Computed values

hexagonal Ni<sub>6</sub>AgSb (P-6m2, hexagonal)
functional: r²SCAN
average DOS within approximately ±0.2 eV of the Fermi level: 1.004 states/eV per atom
spin polarisation near the Fermi level: -56.82 %
maximum site-projected spin moment: 0.450 μB

orthorhombic CaAu<sub>2</sub> (Imma, orthorhombic)
functional: GGA-PBEsol
average DOS within approximately ±0.2 eV of the Fermi level: 0.318 states/eV per atom

orthorhombic Ir<sub>3</sub>Pd<sub>3</sub>Ge<sub>2</sub>Si (Amm2, orthorhombic)
functional: WC
average DOS within approximately ±0.2 eV of the Fermi level: 0.458 states/eV per atom

tetragonal Sc<sub>3</sub>NiAu<sub>2</sub> (P4/mmm, tetragonal)
functional: HSE
average DOS within approximately ±0.2 eV of the Fermi level: 0.506 states/eV per atom

cubic HfNb<sub>3</sub>CN<sub>3</sub> (Pm-3m, cubic)
functional: HSE
average DOS within approximately ±0.2 eV of the Fermi level: 0.369 states/eV per atom

cubic Cu<sub>3</sub>AsTe<sub>4</sub> (P-43m, cubic), at 0.5 GPa
functional: DFT-LDA
average DOS within approximately ±0.2 eV of the Fermi level: 0.490 states/eV per atom

orthorhombic Ta<sub>3</sub>AlC (Cmcm, orthorhombic)
functional: HSE
average DOS within approximately ±0.2 eV of the Fermi level: 0.256 states/eV per atom

orthorhombic TaW<sub>2</sub>Mo (Immm, orthorhombic)
functional: HISS
average DOS within approximately ±0.2 eV of the Fermi level: 0.308 states/eV per atom
average Fermi velocity: 8.176 10⁵ m/s
arithmetic mean of the Voigt and Reuss shear moduli: 132.5 GPa
aggregate Young's modulus Y (VRH): 346.9 GPa
ν (Hill average): 0.309
longitudinal sound velocity v<sub>l</sub> (polycrystalline): 5.367 km s⁻¹

orthorhombic Ga<sub>4</sub>AlAs<sub>2</sub>Bi<sub>3</sub> (Imm2, orthorhombic), on the lattice of Ga4AlAs2Sb3
functional: WC
average DOS within approximately ±0.2 eV of the Fermi level: 0.033 states/eV per atom

hexagonal WTiGe<sub>2</sub> (P-6m2, hexagonal)
functional: HSE
average DOS within approximately ±0.2 eV of the Fermi level: 0.369 states/eV per atom
average Fermi velocity: 5.114 10⁵ m/s

monoclinic In<sub>2</sub>Al<sub>2</sub>N<sub>3</sub>Sb (Cm, monoclinic)
functional: HLE17
average DOS within approximately ±0.2 eV of the Fermi level: 0.159 states/eV per atom

HfNiBi (F-43m), -1.5% biaxial strain in the (110) plane
functional: WC
average DOS within approximately ±0.2 eV of the Fermi level: 0.586 states/eV per atom
average Fermi velocity: 4.787 10⁵ m/s

Nb<sub>2</sub>GaC MAX phase
functional: r²SCAN+D3(BJ)-ATM+SOC
average DOS within approximately ±0.2 eV of the Fermi level: 0.418 states/eV per atom

cubic TaCr<sub>2</sub> (Fd-3m, cubic), -1% uniaxial strain along [111]
functional: rev-vdW-DF2
average DOS within approximately ±0.2 eV of the Fermi level: 1.030 states/eV per atom

cubic ZrPd<sub>2</sub>Ga (Fm-3m, cubic)
functional: LDA+SOC
average DOS within approximately ±0.2 eV of the Fermi level: 0.679 states/eV per atom
average Fermi velocity: 3.862 10⁵ m/s

cubic Cu<sub>2</sub>AlSi (Fm-3m, cubic)
functional: HSE
remark: doubtful
average DOS within approximately ±0.2 eV of the Fermi level: 0.424 states/eV per atom
average Fermi velocity: 9.968 10⁵ m/s